Simulation summary

Compound & Symmetry & System & Method & Remark & Result \\
\hline
CuS & Fm$\bar{3}$m & - & AM05 & - & DOS within ~0.2 eV of E$_{F}$ 0.499 states/eV per atom; average Fermi velocity 7.887 10⁵ m/s \\
WTaTiN$_{3}$ & Pm & at 4.5 GPa & r²SCAN & - & a 5.721 angstrom; b 2.879 angstrom; cell parameter along the c axis 7.516 angstrom; mass per unit volume 12.47 g/cm^3; mean NN distance 2.153 angstrom; shortest Ti–neighbor distance in the first coordination shell 2.145 angstrom \\
AlInCo$_{4}$O$_{7}$ & P6$_{3}$/mmc & - & r²SCAN & - & highest spin moment of any atom 2.620 μ_B \\
SnIn$_{2}$La & P4/mmm & - & GGA-PBE & - & c$_{33}$ 77.18 GPa; c$_{44}$ 28.49 GPa; ν$_{VRH}$ 0.287; speed of sound (longitudinal, polycrystalline) 3.431 km/s; polycrystalline transverse sound velocity 1.877 km/s; elastic-constant Debye temperature T$_{D}$ 206.0 K \\
TiGa & P4/mmm & on the lattice of MnGa & GGA-PBEsol & without LO-TO splitting & highest optical phonon frequency at Γ 370 cm⁻¹ \\
InScO$_{3}$ & R3c & - & LAK & doubtful: it includes the strain energy of another functional's geometry & E$_{f}$ -2.92 eV per atom \\
Mo$_{3}$WZr$_{2}$N$_{6}$ & P3m1 & +2% biaxial strain in the (11-20) plane & r²SCAN & - & DOS within ~0.4 eV of E$_{F}$ 0.375 states/eV per atom; strain energy E$_{s}$ 17.07 meV per atom; half-trace of the in-plane stress tensor (compression negative) 12.73 GPa \\
V$_{2}$MnAg$_{2}$F$_{14}$ & C2/m & - & PBE+U & - & E$_{f}$ -2.48 eV per atom \\
TiS$_{2}$ & P$\bar{3}$m1 & - & PBE+D3(BJ) & without LO-TO splitting & highest optical phonon frequency at Γ 383 cm⁻¹ \\
CoFe$_{5}$B$_{6}$ & Amm2 & +3.6% biaxial strain in the (100) plane & PET-OMat-S (machine-learned potential) & - & volume per atom 8.3 Å³/atom \\
PdIrSi$_{2}$ & Pmm2 & - & GGA-PBE & - & DOS within ~0.2 eV of E$_{F}$ 0.310 states/eV per atom; average Fermi velocity 5.367 10⁵ m/s; G$_{VRH}$ 77.61 GPa; Young's modulus E in the Hill approximation 205.1 GPa; ν$_{VRH}$ 0.321; speed of sound (longitudinal, polycrystalline) 5.311 km/s \\
SnTiSr$_{2}$O$_{6}$ & C2/m & - & GGA-PBE & - & Ti-site bond length averaged over the 6 nearest neighbours 1.979 angstrom \\